Computed values

According to rev-vdW-DF2//r2SCAN+rVV10, the etch step (*O)SiF3 + HF(g) + NH3(g) → *OH + NH3(g) + SiF4(g) (HF breaking the last Si-O back bond, with NH3 as the proton's relay; once the site has reacted with 1 HF) on a-SiO2 surface, OH coverage 4.1 nm⁻² (site with one Si atom initially bonded to three F (1.56, 1.57, 1.57 Å) and one O (1.59 Å), 1.45 nm² surface cell) (remark: r2SCAN+rVV10 missed its lab check on barriers; a barrierless path may exist; a higher saddle may lie on the way; one patch of a glass that a learned potential made; one site of one small amorphous model; the product is barely a minimum; the saddle covers only a later part of the step; the saddle covers only part of the step; the surface is metastable, as it has a lower form) has a backward barrier from the adsorbed product state of 0.01 eV. At the DFT-r2SCAN level, a regular In-O bond near the interface of Al2O3 on cation-terminated In0.5Ga0.5As(001) (0.5 Å into the amorphous Al2O3 from interface 1, the upper cation-terminated (001) face of In0.5Ga0.5As against Al2O3, total charge 0, reaction: In-O + H2O → In-OH + H-O) (remark: one path at one site in one model; the products have a lower arrangement; not checked against measurements) shows a reverse activation energy of 0.66 eV and a reaction energy of -0.19 eV. According to HSE06-D3(BJ)//r2SCAN+rVV10, the etch step (*Ge)(*GeH)Ge(OH)2 + H2O(g) + H2O(g) → (*Ge)Ge(OH)3 + *GeH2 + H2O(g) (H2O breaking the Ge-Ge chain bond, with a second H2O as the proton's relay; once the site has reacted with 1 H2O) on Ge(110), with one H on each top Ge atom (1.36 nm² cell) (remark: r2SCAN+rVV10 missed its lab check on barriers; a higher saddle may lie on the way; the saddle covers only a later part of the step; the saddle covers only part of the step) has a backward barrier from the surface-bound products of 0.77 eV. At the r2SCAN+rVV10 level, the reaction O-H* + O-SnMe(NMe2)2* → (O)2SnMe(NMe2)* + HNMe2 (later ligand exchange; following O-H* + SnMe(NMe2)3 → O-SnMe(NMe2)2* + HNMe2; the grafted Sn is bonded to one O and one OH of the surface) on hydroxylated rutile SnO2(110), with 4.7 terminal OH and 4.7 bridging OH per nm² (1.29 nm² cell) (remark: this method missed its lab check on barriers; other bonds change too; sensitive to the slab's thickness) shows a backward barrier from the adsorbed products of 0.42 eV and an effective energy barrier including the desorption step (largest climb from any state to any later state) of 0.88 eV. At the rev-vdW-DF2//r2SCAN+rVV10 level, the etch step (*Si)GeCl3 + *Si-Cl → *Si-*Si + GeCl4(g), where the two that stay were already bonded before the step (GeCl4 leaving, with a neighbour's Cl; once the site has reacted with 2 HCl) on Si0.5Ge0.5(100)-(2×1):Cl (one Cl per dimer atom) (Ge site, reactant r(Ge-Cl) = 2.15, 2.16, 2.16 Å and r(Ge-Si) = 2.45 Å, rupture of the 2.45 Å bond, A_cell = 1.22 nm²) (remark: r2SCAN+rVV10 missed its lab check on barriers; a higher saddle may lie on the way; includes the strain of a crowded layer; may include the relief of strain in an etched pit; one random arrangement of the alloy; the saddle covers only part of the step) shows a backward barrier from the surface-bound products of 0.06 eV. At the DFT-r2SCAN level, a Si DB with three C nearest neighbours near the interface of SiO2/4H-SiC, polar faces (0.8 Å into the 4H-SiC from interface 1, the Si face, (0001), of 4H-SiC against SiO2, total charge 0, reaction: Si• + H2S → Si-SH + H) (remark: one path at one site in one model; the end is hardly a minimum; more than one step, with one saddle converged; not checked against measurements) shows a reverse activation energy of 0.02 eV. At the rev-vdW-DF2//r2SCAN+rVV10 level, the etch step (*N)2(*NH)Hf(NH2) + HCl(g) → (*N)2(*NH)HfCl + NH3(g) (HCl replacing NH2; Hf in place of the reacting Si atom; the site also has a dative bond to *NH) on β-Si3N4(0001) with a mixed termination of 6.0 NH2 nm⁻² and 6.0 NH nm⁻² (A_cell = 1.50 nm²) (remark: r2SCAN+rVV10 missed its lab check on barriers; a barrierless path may exist; a higher saddle may lie on the way; the saddle covers only a later part of the step; the saddle covers only part of the step; the saddle may be that of another motion) shows a backward barrier from the surface-bound products of 0.30 eV. At the HSE06-D3(BJ)//r2SCAN+rVV10 with a ωB97M-V cluster correction level, the etch step F(g) → F (on the site's own Si), with the surface's Ge-Si (the named bond) parted (the first reaction of F• near the Si-Ge back bond of (*Ge)2(*SiF)SiF; Ge in place of two of the site's Si neighbours) on Si(100)-(2×1), with one F on each dimer atom (1.18 nm² cell) (remark: r2SCAN+rVV10 missed its lab check on barriers; a barrierless path may exist; a lower path may exist; another bond may react more easily; its electronic state is in doubt; semilocal DFT tends to lower or remove radicals' barriers; the etchant has already bound at the start; the path was followed in a higher electronic state; the saddle covers only part of the step; the saddle may be that of another motion) shows a reverse activation energy of 1.65 eV. According to LC-ωPBE, a threefold-coordinated Si atom (O_3≡Si•) near the interface of SiO2 on Si(001) (model 4) (3.3 Å into the amorphous SiO2 from interface 1, total charge 0, reaction: Si• + H2O → Si-OH + H) (remark: one path at one site in one model; the bonds that change differ from those named; a higher saddle may be missing; only one step of a longer route, starting from an intermediate; not checked against measurements) has a reverse activation energy of 1.00 eV. According to DFT-r2SCAN, an O vacancy near the interface of amorphous HfO2 on amorphous SiO2 (5.6 Å into the amorphous HfO2 from interface 2, total charge +1, reaction: H in the O vacancy → the vacancy + H on a nearby anion) (remark: one path at one site in one model; the products have a lower arrangement; not checked against measurements) has a reverse activation energy of 0.47 eV and a reaction energy of 2.67 eV.